Simulation summary

Task: estimate the r2SCAN+D3(BJ) result for ordered Hf0.5Zr0.5TiSnS6 (space group P1).
Answer: me* 0.71 m_0

Q: What does r2SCAN give for LiAgHgSnS3Te (space group P1)?
A: The me* is 0.16 m_0.

Q: What does PBEsol+D3(BJ) give for an ultrathin sheet of BSe (space group R3m) (4 layers)?
A: The me* is 0.30 m_0.

Task: estimate the AM05 result for Y4N2S2Se (space group C2/m).
Answer: me* 1.11 m_0

Task: estimate the PBEsol result for ordered Mg0.25Cd0.75Se0.25S0.25Te0.5 (space group Cm).
Answer: me* 0.09 m_0

Task: estimate the LDA result for an ultrathin sheet of ordered W0.5Mo0.5S1.5Se0.5 (space group C2/m) (2 layers).
Answer: me* 0.46 m_0

Q: What does PBEsol give for SrZn2F6 (space group C2/m)?
A: The me* is 0.55 m_0.

Task: estimate the r2SCAN result for ordered Cs0.5Rb0.5NaSe0.75S0.25 (space group I4mm).
Answer: me* 0.28 m_0

Q: What does r2SCAN give for ordered In0.6Al0.1Ga0.3P0.4As0.6 (space group Pm)?
A: The me* is 0.05 m_0.

Task: estimate the PBEsol result for YScAl2N4 (space group R3m) (remark: doubtful: the gap is so narrow that the bands may be inverted).
Answer: me* 0.30 m_0

Q: What does PBEsol+D3 give for Cs2MgI4 (space group I4/mmm)?
A: The me* is 0.43 m_0.

Q: What does rVV10 give for an ultrathin sheet of AlAsSiS (space group P3m1) (1 layer)?
A: The me* is 0.49 m_0.

Q: What does rev-vdW-DF2 give for LiSnBr3 (space group Cmc21)?
A: The me* is 0.84 m_0.

Q: What does HSE06+D3(BJ) give for UO2F2 (space group R-3m) (remark: doubtful)?
A: The me* is 7.52 m_0.

Q: What does r2SCAN give for Ag2CdSiTe4 (space group I-42m)?
A: The me* is 0.09 m_0.

Task: estimate the LDA result for SrAg2Te2 (space group I4/mmm).
Answer: me* 0.19 m_0

Q: What does LDA give for Rb2TiBr2Cl4 (space group I4/mmm) (remark: doubtful)?
A: The me* is 1.54 m_0.

Q: What does r2SCAN give for ordered CsMg0.5Cd0.5Sb0.75As0.25 (space group Fmm2)?
A: The me* is 0.20 m_0.

Task: estimate the HSEsol result for Ca2MoO5 (space group C2) (remark: doubtful).
Answer: me* 6.99 m_0

Q: What does BEEF-vdW give for Cs5H4Br (space group C2/m) (remark: doubtful)?
A: The me* is 1.23 m_0.

Q: What does SCAN give for chalcopyrite MgSnSb2?
A: The me* is 0.05 m_0.

Task: estimate the PBEsol result for Ba5Ta2Nb2O15 (space group P3m1).
Answer: me* 0.92 m_0

Task: estimate the r2SCAN+D3(BJ) result for Bi7SbO4S8 (space group I4mm).
Answer: me* 0.56 m_0

Task: estimate the PBEsol result for ordered Na0.5Li0.5MnCl3 (space group R3) (remark: doubtful).
Answer: me* 5.55 m_0